Calculated properties

Task: estimate the one-shot HSE06 on r2SCAN+rVV10 orbitals and geometries result for an unsupported 6-cation-layer slab model of the brookite TiO$_2$ (010) surface (indexed on a 9.2 × 5.4 × 5.1 Å cell, bare) (remark: not checked against measurements; these methods wrongly put other TiO2 phases below rutile).
Answer: total energy referenced to the bulk rutile structure (space group P42/mnm) 179.0 meV per cation and parent-crystal energy referenced to the bulk P42/mnm rutile phase -42.7 meV per cation